DFT results

rVV10 run on monoclinic manganese(II) chloride (space group C2/m, monoclinic) finished: shortest Cl nearest-neighbour distance = 2.548 Å, distance from chlorine to the furthest atom in its first coordination sphere = 2.554 Å